DFT results

[PBEsol] MgPbCSe (R3m, no. 160): near-Fermi-level density of states (DOS, window half-width ≈ 0.4 eV) = 0.320 states/eV per atom
[r²SCAN] NiAs-type AlP (P63/mmc, no. 194), As_P center, 1-in-36 doping, with -0.5% equibiaxial strain parallel to (0001) (remark: doubtful): near-Fermi-level density of states (DOS, window half-width ≈ 0.4 eV) = 0.133 states/eV per atom
[PBE+D3(BJ)] Pt2S2SeTe (Pm, no. 6): near-Fermi-level density of states (DOS, window half-width ≈ 0.4 eV) = 0.254 states/eV per atom
[optB86b-vdW] molybdenum carbide MoC (P63/mmc, no. 194), In_Mo center, site fraction 1/18: near-Fermi-level density of states (DOS, window half-width ≈ 0.4 eV) = 0.381 states/eV per atom
[r²SCAN] indium copper oxide In3Cu5O4 (P2, no. 3) (remark: doubtful): near-Fermi-level density of states (DOS, window half-width ≈ 0.4 eV) = 0.166 states/eV per atom
[PBEsol] MgY2GeSb (Pmc21, no. 26): near-Fermi-level density of states (DOS, window half-width ≈ 0.4 eV) = 0.423 states/eV per atom, mixing enthalpy with respect to P4/mbm MgY2Ge2 and P4/mbm MgY2Sb2 = 55.47 meV atom⁻¹
[PBEsol] ordered Sn0.5Ge0.125Si0.375 (R3m, no. 160), Al_Si center (next to 3 Ge and 1 Si), 1-in-12 doping, with +1% equibiaxial strain parallel to (0001): near-Fermi-level density of states (DOS, window half-width ≈ 0.4 eV) = 0.172 states/eV per atom
[PBE] LaCu4Ni (Cmmm): near-Fermi-level density of states (DOS, window half-width ≈ 0.4 eV) = 0.533 states/eV per atom
[PBE] tantalum niobium nitride Ta2NbN3 (Pmc21, no. 26), neutral B_i center, supercell of 24 atoms: near-Fermi-level density of states (DOS, window half-width ≈ 0.4 eV) = 0.243 states/eV per atom
[LDA] HfTaC2 (R-3m), Y substituting for Hf, 1 in 7: near-Fermi-level density of states (DOS, window half-width ≈ 0.4 eV) = 0.261 states/eV per atom
[rev-vdW-DF2] Ge2SbGaTe5 (P3m1, no. 156): near-Fermi-level density of states (DOS, window half-width ≈ 0.4 eV) = 0.340 states/eV per atom
[r²SCAN] Ti3NbAl2C2 (P3m1): near-Fermi-level density of states (DOS, window half-width ≈ 0.4 eV) = 0.332 states/eV per atom